formula, space group, theory, ΔH_f [eV/atom], experimental value
C2/c clinoferrosilite (iron(II) metasilicate), -, r2SCAN+U, -2.48, FeSiO3 (phase not stated): formation enthalpy = -285.89 kcal/mol (298 K)
monoclinic Be2CrF6, P21/c, r2SCAN+U+rVV10, -3.21, -
orthorhombic CaPtGe, Pnma, r2SCAN, -0.98, -
cubic Sr2YSbO6, Fm-3m, r2SCANh, -2.90, -
tetragonal GeP2 (germanium diphosphide), P-421m, r2SCAN, -0.01, -
stibivanite-2M (VSb2O5), -, r2SCAN+U, -1.87, -
MgCu4Sn-type LuMgNi4, -, r2SCAN, -0.37, -
rhombohedral Rh3Be4, R-3m, r2SCAN, -0.49, -
MoTcCl7, C2/m, r2SCAN+rVV10, -1.14, -
monoclinic RbK2LuBr6, P21, r2SCAN+rVV10, -2.05, -
MAX-phase Ta2GaC, -, r2SCAN, -0.57, -
tetragonal Cs2TlNbSe4, I-42m, r2SCAN+rVV10, -1.13, -